| Crystal | Space group | Case | Method | Remark | γ_surf [J m-2] |
|---|---|---|---|---|---|
| SrPtZn | P4/nmm | (100) facet, 6.5 Å film | r2SCAN+SOC | - | 0.89 |
| Pt₆AuCu₅ | Immm | (001) facet, 11.6 Å film | GAM | doubtful: it includes the strain energy of another functional's geometry | 1.58 |